Calculated properties

| crystal | symmetry | case | method | remark | result | lab value |
|---|---|---|---|---|---|---|
| ZrNi4Ag | F-43m | silver-site gold, 1 in 4 | r2SCAN+rVV10+SOC | - | substitution energy E_sub -0.73 eV | - |
| Ru3Ir (0001) | P63/mmc | 8.6 Å film | PET-OMat-S (machine-learned potential) | - | γ_surf 2.59 J m⁻² | - |
| Ca2GaGeAs (010) | P21/m | 8.3 Å film | LDA | - | γ_surf 0.91 J m⁻² | - |
| KZnP | - | (11-20) film, about 10 Å thick (on the ordered crystal's own axes), with Cs for the outermost K | HSE06 | - | theoretical energy gap 1.90 eV | - |
| Pt2NiZn | P4/mmm | neutral hydrogen interstitial, 32-atom cell, from the pure elements | MS1 | doubtful: it includes the strain energy of another functional's geometry | defect formation energy -0.53 eV | - |
| La2Pd5Ge2 | P4/mmm | neutral Ge-on-Pd antisite (14-fold site), 36-atom cell, from the pure elements | SevenNet-l3i5 (machine-learned potential) | - | defect formation energy 0.57 eV | - |
| Y3Sc2InN6 | Pmm2 | - | r2SCAN | - | theoretical energy gap 0.95 eV | - |
| Mg2InGa | P4/mmm | indium-site zinc, 8.33% Zn | v2-sregTM | doubtful | electronic DOS in a window of about ±0.4 eV centered on the Fermi energy 0.353 states/eV per atom | - |
| Sc4As3Se | Cmmm | selenium-site iodine, 1 in 4 | HISS | - | electronic DOS in a window of about ±0.4 eV centered on the Fermi energy 0.239 states/eV per atom | - |
| body-centered tetragonal elemental gallium (100) | - | 11.2 Å film | PET-MAD-S 1.6 (machine-learned potential) | - | γ_surf 0.44 J m⁻² | Ga (Cmce): mean surface energy 0.767 J/m² (283 to 293 K) |
| Zr4TiIn5 | P4/mmm | neutral titanium vacancy, 40-atom cell | SOGGA | - | electronic DOS in a window of about ±0.4 eV centered on the Fermi energy 0.708 states/eV per atom | - |
| KCdSbCl6 | P312 | neutral potassium interstitial, 27-atom cell | HSE06 | - | maximum host-atom displacement Δr_max 0.484 Å | - |
| TiHfTaSe6 | Cm | - | r2SCAN+D3(BJ) | - | lattice constant a 18.68 Å; lattice parameter b 3.590 Å; lattice parameter c 6.169 Å; mass density 7.071 g/cc; mean nearest-neighbor separation 2.579 Å; angle between the a and c axes of the conventional cell 90.05 ° | - |
| FePd6Zn5 | C2/m | - | r2SCAN | - | electronic DOS in a window of about ±0.4 eV centered on the Fermi energy 0.347 states/eV per atom; spin polarisation in the vicinity of the Fermi level -33.42 %; highest spin moment of any atom 3.392 μB | - |
| Cd6Sn2S4Te3Se | Fmm2 | - | r2SCAN | doubtful: the cell and its end members may not have kept one structure | alloy formation enthalpy from the Pmm2 parent compounds Cd3SnS2Se2 and Cd3SnS2Te2 4.324 meV per atom | - |
| Cd2SeTe | P3m1 | cadmium-site zinc (next to 1 Se and 3 Te), 1 in 16 | r2SCAN+D3(BJ)-ATM | doubtful: it includes the strain energy of another functional's geometry | substitution energy E_sub -0.10 eV | - |